{"compound": "AgAlZrTe4", "space_group": "I-4", "method": "BEEF-vdW", "calculated Eg^dir [eV]": 1.218}